DFT results

When erbium on the hafnium site (Er_Hf) in ordered Hf₀.₅Zr₀.₅O₂ (Cmmm) is calculated with r²SCAN with HSE06 band edges + a polaron self-interaction correction (remark: such peaks were too low in GaN; this method missed its lab check on levels), the luminescence band maximum for radiative capture of an electron by the defect with charge 0 is 3.45 eV.
When iron on the cadmium site (Fe_Cd) in cubic CdTe is calculated with r²SCAN+rVV10 with HSE06 band edges (remark: such peaks were too low in GaN; this method missed its lab check on levels), the luminescence band maximum for radiative capture of an electron by the defect with charge +1 is 0.99 eV.
We ran r²SCAN with HSE06 band edges on interstitial Fe in zinc-blende ZnSe (F-43m) (remark: a lower state may be missing; such peaks were too low in GaN) and found that its luminescence band maximum for radiative capture of an electron by the defect with charge +2 is 1.02 eV.
We ran r²SCAN+rVV10 with HSE06 band edges on P on Mo's site in 3R-MoS2 (R3m) (remark: such peaks were too low in GaN; this method missed its lab check on levels) and found that its luminescence band maximum for radiative capture of an electron by the defect with charge 0 is 1.00 eV.
When rhodium on the tin site (Rh_Sn) in rutile SnO₂ is calculated with r²SCAN with HSE06 band edges (remark: such peaks were too low in GaN), the luminescence band maximum for radiative capture of an electron by the defect with charge +1 is 0.88 eV.
We ran r²SCAN with HSE06 band edges on gold on the zinc site (Au_Zn) in wurtzite ZnO (remark: such peaks were too low in GaN; this method missed its lab check on levels) and found that its emission peak energy for radiative hole capture in charge state -1 is 1.18 eV.
When an interstitial carbon atom (Cᵢ) in cubic AlAs is calculated with r²SCAN with HSE06 band edges (remark: a lower state may be missing; such peaks were too low in GaN), the luminescence band maximum for radiative capture of an electron by the defect with charge +1 is 1.25 eV.
When fluorine on the selenium site (F_Se) in rhombohedral InSe (site 3a, first coordination shell 3 × In, average site–In distance 2.65 Å) is calculated with r²SCAN+rVV10 with HSE06 band edges (remark: such peaks were too low in GaN; this method missed its lab check on levels), the emission peak energy for radiative hole capture in charge state -1 is 0.49 eV.
We ran r²SCAN with HSE06 band edges on an interstitial arsenic atom (Asᵢ) in rhombohedral BaTiO₃ (remark: a lower state may be missing; an unsure finite-size correction; such peaks were too low in GaN) and found that its luminescence band maximum for radiative capture of an electron by the defect with charge +5 is 1.32 eV.
We ran r²SCAN with HSE06 band edges on oxygen on the carbon site (O_C) in B₄C (Cm) (site 2a, first coordination shell 4 × B, average site–B distance 1.56 Å) (remark: such peaks were too low in GaN) and found that its luminescence band maximum for radiative capture of an electron by the defect with charge +2 is 2.21 eV.
When nickel on the silicon site (Ni_Si) in 4H-SiC (P6₃mc) (2b site, CN = 4 (C), d_avg = 1.89 Å) is calculated with r²SCAN with HSE06 band edges (remark: such peaks were too low in GaN; this method missed its lab check on levels), the luminescence band maximum for radiative capture of an electron by the defect with charge 0 is 1.61 eV.
We ran r²SCAN with HSE06 band edges on antimony on the gallium site (Sb_Ga) in CuAu-ordered Ga₀.₅Al₀.₅As (P4̄m2) (alloy with an ordered atomic arrangement) (remark: such peaks were too low in GaN) and found that its luminescence band maximum for radiative capture of an electron by the defect with charge +2 is 0.92 eV.
When interstitial Cr in ScAl7N8 (Cm) (an ordered alloy) is calculated with r²SCAN with HSE06 band edges (remark: a lower state may be missing; an unsure finite-size correction; such peaks were too low in GaN), the luminescence band maximum for radiative capture of an electron by the defect with charge +3 is 2.13 eV.
We ran r²SCAN with HSE06 band edges on an interstitial tantalum atom (Taᵢ) in diamond cubic Si (Fd3̄m) (remark: a lower state may be missing; a charge may not be stable; such peaks were too low in GaN) and found that its luminescence band maximum for radiative capture of an electron by the defect with charge +1 is 0.48 eV.
We ran r²SCAN with HSE06 band edges on P on O's site in ZrO2 (Pca21) (on the 4a site with 3 Zr + 1 O neighbours at a mean 2.23 Å) (remark: such peaks were too low in GaN; this method missed its lab check on levels) and found that its emission peak energy for radiative hole capture in charge state -1 is 2.19 eV.
When an interstitial chlorine atom (Clᵢ) in GeAsSe (Pnna) is calculated with r²SCAN+rVV10 with HSE06 band edges (remark: a lower state may be missing; such peaks were too low in GaN), the emission peak energy for radiative hole capture in charge state -1 is 0.75 eV.
We ran r²SCAN with HSE06 band edges on an interstitial palladium atom (Pdᵢ) in hexagonal La₂O₃ (P3̄m1) (remark: a lower state may be missing; such peaks were too low in GaN) and found that its emission peak energy for radiative hole capture in charge state 0 is 1.09 eV.
When titanium on the niobium site (Ti_Nb) in ferroelectric LiNbO₃ is calculated with r²SCAN with HSE06 band edges (remark: such peaks were too low in GaN; this method missed its lab check on levels), the luminescence band maximum for radiative capture of an electron by the defect with charge 0 is 2.78 eV.
When interstitial H in cubic BAs (F-43m) is calculated with r²SCAN with HSE06 band edges (remark: such peaks were too low in GaN; not checked against measurements), the emission peak energy for radiative hole capture in charge state -1 is 0.52 eV.
When rhenium on the gallium site (Re_Ga) in β-Ga₂O₃ (C2/m) (Wyckoff letter i, multiplicity 4, bonded to 6 O, mean bond length 2.00 Å) is calculated with r²SCAN with HSE06 band edges (remark: such peaks were too low in GaN), the luminescence band maximum for radiative capture of an electron by the defect with charge +2 is 1.57 eV.
When an interstitial ruthenium atom (Ruᵢ) in yttrium aluminum garnet (Y₃Al₅O₁₂) is calculated with r²SCAN with HSE06 band edges (remark: a lower state may be missing; an unsure finite-size correction; such peaks were too low in GaN), the luminescence band maximum for radiative capture of an electron by the defect with charge +3 is 2.75 eV.
We ran r²SCAN+rVV10 with HSE06 band edges on calcium on the tungsten site (Ca_W) in 2H-WSe₂ (remark: such peaks were too low in GaN) and found that its emission peak energy for radiative hole capture in charge state -2 is 1.01 eV.
When manganese on the indium site (Mn_In) in bixbyite In₂O₃ (24d site, 6-fold O coordination, mean distance 2.19 Å) is calculated with r²SCAN with HSE06 band edges (remark: the carriers may be the host's own; a charge may not be stable; such peaks were too low in GaN; this method missed its lab check on levels), the luminescence band maximum for radiative capture of an electron by the defect with charge +2 is 1.42 eV.
We ran r²SCAN+rVV10 with HSE06 band edges on magnesium on the molybdenum site (Mg_Mo) in 2H-MoSe₂ (remark: such peaks were too low in GaN) and found that its emission peak energy for radiative hole capture in charge state -2 is 0.93 eV.